Compound  Symmetry  System  Functional  Result
NaIn2I3  Immm, #71  -4.5% biaxial strain in the (010) plane  DFT-LDA  strain energy 31.50 meV/atom; mean in-plane stress (negative in compression) -3.624 GPa
monoclinic ZrO2  P2_1/c, #14  -1.2% uniaxial strain along [010]  rigid-ion Morse (force field)  strain energy 1.281 meV/atom; tension-positive uniaxial stress -2.364 GPa
In4Ga3P3As4  R3m  +3% uniaxial strain along [0001], other dimensions held  PET-OMat-S (machine-learned potential)  strain energy 8.086 meV/atom; tension-positive uniaxial stress 3.285 GPa
SnGe5N8  F-43m, #216  -1.6% biaxial strain in the (001) plane  PET-MAD-S 1.6 (machine-learned potential)  strain energy 5.865 meV/atom; mean in-plane stress (negative in compression) -5.722 GPa